Task: estimate the r2SCAN, for the best-conducting or the mean polarisation result for LaAuIn4 (space group No. 63).
Answer: energy of the lowest plasmon for the best-conducting or the mean polarisation 11.24 eV

Q: What does r2SCAN+rVV10 give for SnNb2Te4 (space group P21/c)?
A: The bulk modulus is 38 GPa.